First-principles data

Formula	Case	Method	Minimum adsorbate–surface O–Ru distance [Å]
atomic O adsorbed on Ru(0001) precovered with 2.0 tmm per nm²	1.02 nm² cell, tmm: trimethylenemethane	rev-vdW-DF2	2.00